Simulation summary

amorphous InGaZnO4, Zn atom (bonded to 4 O; 3.76 Å from the defect) at an O vacancy holding two H (charge +2; as one H on metal and a hydroxyl; the missing O was bonded to 1 Ga and 3 Zn; nearest metals Zn at 1.8 Å, Zn at 1.9 Å, Zn at 2.7 Å, Ga at 3.1 Å and In at 3.4 Å) by LAK on r²SCAN geometries (remark: such values missed their lab check; a learned potential made the glass) -> zinc-67 quadrupolar coupling C_Q 29.5 MHz